DFT results

With HSE06, we obtain for a neutral Si-on-C antisite in Nb4C2SiSn (P-6m2) (32-atom cell) a density of states N(E) averaged over approximately EF ± 0.4 eV of 0.366 states/eV per atom. Calculations on hexagonal ZnHf2C (10-10) (P6_3/mmc) (d_slab = 14.0 Å) with r²SCAN yield a mean nearest-neighbour distance of 2.347 Å, a film thickness measured between the outermost atomic centers of 12.34 Å and a shortest interatomic distance of 2.197 Å. With r²SCAN+rVV10, we obtain for tetragonal RhV (P4/mmm) a density of states N(E) averaged over approximately EF ± 0.4 eV of 1.029 states/eV per atom. Calculations on BaCu3O4 (Cmmm) with PBEsol (remark: doubtful: the moment doesn't fit the electron count, so bands are partly filled on this k-mesh) yield a density of states N(E) averaged over approximately EF ± 0.4 eV of 0.337 states/eV per atom, a spin polarization ratio near the Fermi energy of 4.13 % and a maximum local spin moment of 0.178 μB. Calculations on tetragonal Li2Rb2SeTe (P4mm) with PBEsol yield a bulk modulus B of 22 GPa. With SevenNet-l3i5 (machine-learned potential), we obtain for substitutional Be on the Si site (Be_Si) (site 2 of 2) in coesite (SiO2) (1 in every 8 substituted) an energy of substitution of 5.71 eV. With PBEsol, we obtain for MnP-type SnPd (110) (d_slab = 6.6 Å) a density of states N(E) averaged over approximately EF ± 0.2 eV of 0.517 states/eV per atom. Calculations on substitutional Si on the Ga site (Si_Ga) in orthorhombic BiGa2Sr5 (Fmmm) (1 in every 8 substituted) with r²SCAN (remark: doubtful: it includes the strain energy of another functional's geometry) yield an energy of substitution of -0.36 eV. Calculations on tetragonal Pt4V (110) (I4/m) (d_slab = 8.7 Å) with HSE06 yield a calculated bandgap energy of 0.00 eV. Calculations on NbTi5C6 (C2/m) with r²SCAN+SOC (remark: doubtful: it includes the strain energy of another functional's geometry) yield a formation enthalpy of -1.01 eV per atom. Calculations on monoclinic MoTa5 (100) (C2/m) (d_slab = 9.8 Å) with r²SCAN yield a surface formation energy of 2.79 J/m². With HSE06, we obtain for a neutral Si monovacancy (V_Si) (site 1 of 2) in tetragonal Y8Si5As (I-4) (28-atom supercell) a density of states N(E) averaged over approximately EF ± 0.4 eV of 0.624 states/eV per atom. With r²SCAN, we obtain for a neutral Mn vacancy (4-fold site) in BaSr2Mn2Si4O14 (C2) (46-atom cell, from the pure elements) a ΔEf of 7.50 eV. With PBEsol, we obtain for monoclinic Ag3BaSb2 (C2/m) an elastic Debye temperature θD of 183.1 K. Calculations on orthorhombic AuV2S4 (Imm2) with HSE12s yield a calculated bandgap energy of 0.00 eV. With HISS, we obtain for a neutral Mo vacancy (site 2 of 3) in TiMo3Se4Te4 (P3m1) (36-atom cell) (remark: doubtful: the moment doesn't fit the electron count, so bands are partly filled on this k-mesh) a calculated gap between the highest occupied and lowest unoccupied levels of 0.000 eV, a total spin moment ms of the cell of 1.111 μB and a maximum local spin moment of 0.847 μB. Calculations on a slab model of the (100) surface of BiAu2Pd2 (≈14-Å-thick layer with the outermost Au substituted by Pt, indices in the ordered crystal's lattice basis) with optPBE-vdW (remark: doubtful: the cells may differ in a second way, such as a distortion that only some of them made, so their differences needn't come from the stated change) yield a workfunction of 4.72 eV. Calculations on the (110) surface of V2Sn (I4/mmm) (6.9 Å film) with HSE06 yield a density of states N(E) averaged over approximately EF ± 0.2 eV of 0.667 states/eV per atom. Calculations on a neutral Ti-on-Mo antisite (Ti_Mo) (site 2 of 2) in orthorhombic NbMo2TiSe8 (Pmm2) (24-atom supercell) with HSE06 yield a density of states N(E) averaged over approximately EF ± 0.4 eV of 0.360 states/eV per atom. With r²SCAN, we obtain for a slab model of the (001) surface of Tm (ca. 8 Å thick) (remark: doubtful: the cell isn't fully relaxed) a magnetic moment per atom of 1.52 Bohr magnetons per atom. Calculations on substitutional S on the Br site (S_Br) in tetragonal Rb2SeBr4 (I4/mmm) (1 in every 16 substituted) with PBEsol yield an energy of substitution of 1.43 eV. Calculations on tetragonal AuNi (P4/nmm) with PBEsol (remark: doubtful) yield a magnetocrystalline anisotropy energy (positive for an easy axis) of 0.119 meV atom⁻¹. Calculations on rhombohedral Fe2O3 (R-3c) with r²SCAN (remark: doubtful) yield a density of states N(E) averaged over approximately EF ± 0.4 eV of 0.283 states/eV per atom and a spin polarization ratio near the Fermi energy of -97.42 %. Calculations on a neutral Ga monovacancy (V_Ga) (site 1 of 3) in tetragonal Ga6PAs5 (P-4m2) (relative to the pure elements, supercell of 24 atoms) with PET-MAD-S 1.6 (machine-learned potential) yield a ΔEf of 3.69 eV. With HSE06, we obtain for tetragonal NiAg2Sr2O2Se2 (100) (I4/mmm) (d_slab = 4.0 Å) a calculated bandgap energy of 0.00 eV. Calculations on a neutral Mg monovacancy (V_Mg) in monoclinic Co9LaMg2 (C2/m) (relative to the pure elements, supercell of 36 atoms) with r²SCAN yield a ΔEf of 2.45 eV. With HSE06, we obtain for a (110) film of AuZn2Ga (about 7 Å thick, with Ni for the outermost Au) a workfunction of 4.45 eV. Calculations on substitutional Ge on the Bi site (Ge_Bi) in triclinic BiTeSe4 (P-1) (1 in every 6 substituted) with rVV10 yield an energy of substitution of 0.26 eV. Calculations on Sb substituting for Te in TaWS2Te2 (P-6m2) (1 in 8) with r²SCAN+SOC yield a density of states N(E) averaged over approximately EF ± 0.4 eV of 0.482 states/eV per atom. Calculations on substitutional Ag on the Mo site (Ag_Mo) in GaMo2C MAX phase (x_Ag = 25%) with r²SCAN yield a lattice parameter a of 3.041 Å, a unit cell dimension c of 13.67 Å, a mean distance between the dopant and its 3 nearest neighbours of 2.518 Å and a lattice volume change on a per-atom basis of 3.389 %. Calculations on tetragonal MnK2Cl4Br2 (I4/mmm) with vdW-DF2 (remark: doubtful) yield an orientationally averaged effective hole mass (harmonic average) of 1.388 m₀. Calculations on orthorhombic Hg2Al10NbTaTi2 (Pmm2) (well-separated dopants) with HISS+SOC (remark: doubtful: it includes the strain energy of another functional's geometry) yield an energy change ΔE on forming the pair from isolated defects of -0.916 eV.